[Hf(NO₂)(OH)₃(H₂O)₂] in aqueous solution, distorted octahedral, singlet, ligand bound by 1 O; ligand, in any protonation state: nitrite; ωB97M-V/SMD//B3LYP-D4 with no outer waters; intrinsic atomic orbital charge on Hf 1.71 e; intrinsic atomic orbital charge on the NO2 ligand -0.64 e; mean intrinsic atomic orbital charge per water ligand 0.15 e; mean intrinsic atomic orbital charge per hydroxide ligand -0.46 e; intrinsic atomic orbital charge on the most positive H 0.441 e